First-principles data

CCSD(T) with measured sublimation enthalpies run on reaction RhCl(PF3)2(g) + 1/4 CH3OH(g) + 1/8 O2(g) → Rh(s) + 2 PF3(g) + 1/4 CO2(g) + HCl(g) finished: reaction enthalpy at 298 K = -0.80 eV
ωB97M-V with measured sublimation enthalpies and rev-vdW-DF2's formation energy of the solid run on reaction Co(CH2CHCH2)(CO)3(g) + 2 Al(CH3)2Cl(g) → CoAl(s) + Al(CH3)Cl2(g) + CH3CHCH2(g) + 3/2 C2H4(g) + 3 CO(g) + H2(g) (remark: this method missed its lab check) finished: reaction enthalpy at 298 K = 0.14 eV
ωB97M-V with measured sublimation enthalpies run on reaction Mo(PhMe)2(g) + 14 HCOOH(g) → Mo(s) + 28 CO(g) + 22 H2(g) (remark: this method missed its lab check) finished: reaction enthalpy at 298 K = 21.24 eV
ωB97M(2) with measured sublimation enthalpies and rev-vdW-DF2's formation energy of the solid run on overall reaction MoF₅(g) + (13/8) Si₂H₆(g) = MoSi₂(s) + (5/4) SiF₄(g) + (39/8) H₂(g) (remark: the same calculation in ωB97M-V missed its lab check) finished: reaction enthalpy at 298 K = -9.22 eV
ωB97M-V with measured sublimation enthalpies run on the reaction Ir(acac)3(g) + 6 HCHO(g) → Ir(s) + 9/2 C2H4(g) + 12 CO(g) + 15/2 H2(g), acac: acetylacetonate (remark: this method missed its lab check) finished: reaction enthalpy at 298 K = 7.10 eV
ωB97M(2) with measured sublimation enthalpies and rev-vdW-DF2's formation energy of the solid run on reaction 2 Ni(acac)2(g) + 7 Al(CH3)3(g) + 4 H2(g) → Ni2Al3(s) + 4 AlH2(acac)(g) + 21 CH3(g), acac: acetylacetonate (remark: the same calculation in ωB97M-V missed its lab check) finished: reaction enthalpy at 298 K = 28.89 eV
ωB97M(2) with measured sublimation enthalpies run on reaction Ru(PF3)5(g) + 15 H2O(g) → Ru(s) + 15/2 O2(g) + 5 PH3(g) + 15 HF(g) (remark: the same calculation in ωB97M-V missed its lab check) finished: reaction enthalpy at 298 K = 46.81 eV
ωB97M(2) with measured sublimation enthalpies and rev-vdW-DF2's formation energy of the solid run on reaction Ni(iPr-dad)2(g) + 2 SiH4(g) → NiSi2(s) + 4 CH3CN(g) + 4 C2H4(g) + 6 H2(g), iPr-dad: 1,4-diisopropyl-1,4-diazabutadiene (remark: the same calculation in ωB97M-V missed its lab check) finished: reaction enthalpy at 298 K = 4.11 eV
CCSD(T) with measured sublimation enthalpies and rev-vdW-DF2's formation energy of the solid run on reaction Ru(acac)2(CO)2(g) + SiCl4(g) + 9 H2(g) → RuSi(s) + 5 C2H4(g) + 2 CO(g) + 4 HCl(g) + 4 H2O(g), acac: acetylacetonate finished: reaction enthalpy at 298 K = 3.19 eV